Calculated properties

Task: estimate the transition-state theory on rev-vdW-DF2//r²SCAN+rVV10 result for the reaction MoCl5 → MoCl4* + Cl* at a full inhibitor layer of imidazole (bound by imidazole → C3H3N2* + ½ H2; 5.9 per nm²), less one molecule per cell, on bare Mo(110) surface (cell footprint 1.54 nm², gas pressure set to 10 Pa) (remark: not checked against measurements; each molecule is taken to wait as the bound ion; the adsorbed precursor is ionized, so this holds only at about one per cell; the product can fall back, so it assumes a further step that takes 1 s; with estimated vibrations).
Answer: log10(net TOF / s⁻¹) at 250 °C, without competing reactions -2.6, log10(net TOF / s⁻¹) at 400 °C, without competing reactions -2.3 and log10(net TOF / s⁻¹) at 550 °C, without competing reactions -2.1